At the HSE06 hybrid DFT level, Pb3SnTe4 in Pmm2 (remark: without spin-orbit coupling) shows a theoretical energy gap of 0.7 eV.

According to r2SCAN meta-GGA, Na3LiGa3Ge3O12(OH) in R3c has a ΔH_f of -1.9 eV/atom.

According to r2SCAN meta-GGA, an AlTi6O3(0001) slab in P6_3/mmc has a γ_surf of 1.9 J/m2.

According to r2SCAN meta-GGA, Sc6Ti3C7 in P-31m has a shear modulus of 97 GPa and a Young's modulus (Y) of 237 GPa.